First-principles data

compound, system, functional, remark, CQ(⁹¹Zr) [MHz]
monoclinic ZrO2, "Cr_Zr, charge -1, spin 3/2, about C1 symmetry, nucleus: Zr with 7 O at 2.05 to 2.31 Å, 3.3 Å from the atom with the most spin", r²SCAN on HSE06 geometries, not checked against measurements, -28.2